Simulation summary

a-SiBCN (8 at.% H, Si28B24N54C8H10 supercell), reaction B-N + NH3 → B-NH2 + H-N of one molecule with one B-N bond, at one 1.58 Å bond picked as typical, with the attacked B bonded to 3 N, and the leaving N to 3 B and 1 Si at angles of 103°, 106° and 136° to the bond, in the product by r2SCAN+rVV10 (remark: the glass is a bond-switching model; other bonds change too) -> distance between the attacked B and the leaving N 2.68 angstrom, distance between the attacked B and the N of the molecule 1.52 angstrom, d(N_molecule–H_transferred) 2.15 angstrom, distance between the leaving-group nitrogen and the transferring hydrogen 1.01 angstrom